With r2SCAN+rVV10, we obtain for layered caesium antimony iodide an average partial charge on cesium by Bader partitioning of 0.85 e, an average partial charge on antimony by Bader partitioning of 1.03 e and an average partial charge on iodine by Bader partitioning of -0.51 e. With r2SCAN, we obtain for Cs₃H₇W [Fmm2] an average partial charge on cesium by Bader partitioning of 0.80 e, an average partial charge on tungsten by Bader partitioning of 1.46 e and an average partial charge on hydrogen by Bader partitioning of -0.55 e. Calculations on GeRh₂Y [I4/mmm] with r2SCAN yield an average partial charge on yttrium by Bader partitioning of 1.61 e, an average partial charge on rhodium by Bader partitioning of -0.76 e and an average partial charge on germanium by Bader partitioning of -0.09 e. Calculations on CaCsCuF₆ [Imma] with r2SCAN yield an average partial charge on cesium by Bader partitioning of 0.94 e, an average partial charge on calcium by Bader partitioning of 1.69 e, an average partial charge on copper by Bader partitioning of 1.76 e and an average partial charge on fluorine by Bader partitioning of -0.73 e. Calculations on In₅MgRh₆ [Cmmm] with r2SCAN yield an average partial charge on magnesium by Bader partitioning of 1.61 e, an average partial charge on rhodium by Bader partitioning of -0.81 e and an average partial charge on indium by Bader partitioning of 0.65 e. With r2SCAN+rVV10, we obtain for Bi₃Se₂Te₂ [C2/m] an average partial charge on bismuth by Bader partitioning of 0.86 e, an average partial charge on tellurium by Bader partitioning of -0.59 e and an average partial charge on selenium by Bader partitioning of -0.69 e. Calculations on CuF₅Mg [C2/c] with r2SCAN yield an average partial charge on copper by Bader partitioning of 1.81 e, an average partial charge on magnesium by Bader partitioning of 1.81 e and an average partial charge on fluorine by Bader partitioning of -0.72 e. Calculations on OsPtSb₂Ti₂ [I4̄2d] with r2SCAN yield an average partial charge on titanium by Bader partitioning of 1.48 e, an average partial charge on osmium by Bader partitioning of -1.54 e, an average partial charge on platinum by Bader partitioning of -1.63 e and an average partial charge on antimony by Bader partitioning of 0.11 e.